DFT results

crystal	symmetry	theory	result	measured
Hg2CdTe3	P-3m1	PBEsol+D3(BJ)	density of states within about 0.2 eV of the Fermi level 0.456 states/eV per atom	-
NaMnBi	P4/nmm	TPSSh	largest spin moment on one atom 4.222 μB	ordered moment 4.58 μB (PbFCl type, for Mn, extrapolated to 0 K)